DFT results

We ran PBEsol on a 2-atom Mo cluster on bare α-MoO3(010) (lowest form found, unreacted with the surface) (remark: the same calculation in r2SCAN+rVV10 missed its lab check) and found that its Eb/n relative to isolated adatoms (positive = attractive) is 0.61 eV, its energy required to detach a single atom from the cluster onto the bare surface as an isolated adatom is 1.22 eV, its formation energy per atom with respect to bulk metal is 0.67 eV and its energy released per atom on forming the adsorbed cluster from free gas-phase atoms (positive if exothermic) is 6.45 eV.

We ran ωB97M-V/C-PCM//B3LYP-D4 on Ge–H bond oxidation in Ge(GeH₃)₂(OH)-H (germanium cluster model) by aqueous H₂O₂ (+3 explicit H2O, 1 M etchant, 1-step oxidation) (remark: this method missed its lab check; the change with temperature is unreliable; B3LYP-D4 and ωB97M-V disagree, so the saddle may be misplaced; probably too high, as this functional overestimates saddles with a long O-O bond; ωB97M-V's barriers for Ge and SiGe are far above those from measured etch rates) and found that its log10(k_Eyring/s⁻¹) per bond at 80 °C with 1 mol/L etchant is -12.0.

We ran PBEsol ΔSCF on r²SCAN+rVV10 geometries on a surface Zn atom (bonded to 3 O, and to S of the adsorbate; 1.5 Å below the adsorbate-free surface's top heavy atom; one of 2 alike) beside reacted H2S (split into SH (on Zn) and H (on O)) on bare amorphous InGaZnO4 (coverage 0.86 per nm²) (remark: its lab check passed, but had no case like this; one small patch, and a learned potential made the glass; other products may be lower) and found that its XPS chemical shift of Zn 2p3/2 from the substrate component is 0.31 eV.

When the Ti_Hf defect in monoclinic HfO₂ (P2₁/c) (N_defect = 1E+20 cm-3, zero defect charge) is calculated with PBEsol (partly with r²SCAN force constants) + T-matrix and Boltzmann transport (remark: the same calculation in r2SCAN missed its lab check; the host's anharmonic force constants fit less well than usual), the average phonon-defect scattering rate at 1.5 THz due to the mass difference only is 0.59 ns⁻¹, the average phonon-defect scattering rate at 2 THz due to the mass difference only is 1.8 ns⁻¹, the average phonon-defect scattering rate at 3 THz due to the mass difference only is 11 ns⁻¹, the average phonon-defect scattering rate at 4 THz due to the mass difference only is 35 ns⁻¹, the average phonon-defect scattering rate at 6 THz due to the mass difference only is 49 ns⁻¹ and the average phonon-defect scattering rate at 8 THz due to the mass difference only is 30 ns⁻¹.